Calculated properties

monoclinic AlFe₃F₁₂ in C2 by r²SCAN+U → shear elastic modulus 43 GPa, elastic modulus 104 GPa